Computed values

r2SCAN+U+rVV10 predicts that trigonal RbTlNiBr6 [P312] has an effective density of states at the valence band edge at room temperature of 5.2e+20 cm⁻³, a spacing between the uppermost valence band and the next one of like spin of 0.00 eV and a splitting between the highest spin-up and highest spin-down valence states of 0.13 eV. DFT (r2SCAN) gives Co5Ir [C2/m] a free-carrier plasma frequency of 6.25 eV, an RMS Fermi velocity of 4.54 ×10⁵ m/s, a product of resistivity and mean free path of 6.99 ×10⁻¹⁶ Ω m², a min. plasma freq. of 6.12 eV, a highest plasma frequency ω_p in any direction of 6.39 eV and an electrical resistivity times electron mean free path (ρ·λ) for transport along the best axis of 6.16 ×10⁻¹⁶ Ω m². r2SCAN+U gives orthorhombic Ba3La2Cr2Ti3O15 [Cmmm] a G of 116 GPa, a modulus of elasticity in tension of 288 GPa, a lateral contraction ratio ν of 0.24, a density of 6.34 g cm⁻³, a modulus of hydrostatic compression of 186 GPa and a universal anisotropy factor A_U of 0.01. DFT (r2SCAN) predicts that monoclinic CaLa2YS4 [P2/m] has a G of 46.6 GPa, a modulus of elasticity in tension of 117 GPa, a lateral contraction ratio ν of 0.26, a density of 4.69 g cm⁻³, a modulus of hydrostatic compression of 81.1 GPa and a universal anisotropy factor A_U of 1.4.